## monoclinic HfO2, complex of a lutetium-on-hafnium substitution and an indium-on-hafnium substitution, total magnetization (μB): 1 for q = -1, 0 for q = -2, metastable minimum for q = -2
DD-r2SCAN results
remark: one charge is never the lowest (negative U); the pair isn't bound at some charges; from an extrapolated curve; such values missed their lab check
reorganization energy in charge state -1, from the optimized geometry of charge state -2: 1.19 eV
Huang–Rhys S of the final charge state -1 after a vertical transition at the geometry of charge state -2: 37